1. Ca1 Co4 Mg1 (F-43m, cubic), +0.75% uniaxial strain parallel to [001]: PET-OMat-S (machine-learned potential) energy difference ΔE with respect to the unstrained lattice 0.169 meV/atom, axial stress under uniaxial loading (tensile positive) 0.486 GPa
2. L12 Ni3Si, (110)-plane biaxial strain: +2%: MS-PBEl volume per atom 10.7 A^3/atom
3. Cl1 O1 V1, isolated sheet, biaxial in-plane strain ε = +4.8%: DFT (r2SCAN) E_vac − E_CBM 5.77 eV
4. ZrRhGa (P63/mmc): DFT (r2SCAN) electronic density of states near the Fermi level (within about 0.2 eV) 0.641 states/eV per atom, Hill-averaged shear modulus GH 45.10 GPa, modulus of elasticity (Hill average) 122.6 GPa, energy difference ΔE with respect to the P-62m phase 75.88 meV/atom, polycrystalline Poisson's ratio ν (Hill average) 0.360, aggregate compressional wave velocity VP 4.818 km s⁻¹